First-principles data

Within DFT (r2SCAN), Sr2GeO4 [P21/m] (at 6 GPa) (remark: without LO-TO splitting) is found to have a maximum zone-center phonon frequency (no LO-TO splitting) of 779 cm^-1.

tetragonal MgAlGaSnAs4 [I-4] was studied in MACE-MPA-0 (machine-learned potential) (remark: without LO-TO splitting), where its maximum zone-center phonon frequency (no LO-TO splitting) equals 316 cm^-1.

Within DFT (r2SCAN), monoclinic PdV2O6 [C2/m] (remark: without LO-TO splitting) is found to have a maximum zone-center phonon frequency (no LO-TO splitting) of 990 cm^-1.

monoclinic Ga4N3Sb [Pm] was studied in PET-OMat-S (machine-learned potential) (remark: without LO-TO splitting), where its maximum zone-center phonon frequency (no LO-TO splitting) equals 677 cm^-1.

tetragonal Be2SSe [P-4m2] was studied in SOGGA (remark: without LO-TO splitting), where its maximum zone-center phonon frequency (no LO-TO splitting) equals 637 cm^-1.

cubic TaNbW2 [Fm-3m] was studied in SevenNet-0 (machine-learned potential) (remark: without LO-TO splitting), where its maximum zone-center phonon frequency (no LO-TO splitting) equals 153 cm^-1.

Within N12, cubic Ti3Cu [Pm-3n] (in the Ti3Au lattice) (remark: without LO-TO splitting) is found to have a maximum zone-center phonon frequency (no LO-TO splitting) of 273 cm^-1.

Ba2MnTeO6 [Fm-3m] (+0.75% biaxial strain in the (001) plane) was studied in DFT (PBEsol) (remark: not the ground state; without LO-TO splitting), where its maximum zone-center phonon frequency (no LO-TO splitting) equals 563 cm^-1.